DFT results

| Formula | Case | Method | Remark | Ga 2p3/2 XPS peak position on a binding-energy scale zeroed at the adsorbate-free surface's vacuum level and calibrated with one measured line [eV] |
|---|---|---|---|---|
| OH-terminated amorphous InGaZnO4 (6.9 OH nm⁻²) | surface Ga atom (bonded to 4 O, and to Cl of the adsorbate; 2.0 Å below the adsorbate-free surface's top heavy atom) beside intact adsorbed AlCl3, coverage 0.86 × 10¹⁴ cm⁻² | r2SCAN ΔSCF on r2SCAN+rVV10 geometries | its lab check passed, but had no case like this; one small patch, and a learned potential made the glass; the surface is metastable, as it has a lower form; its calibration, in a metal, may not carry over; a bond of the surface opens | 1122.75 |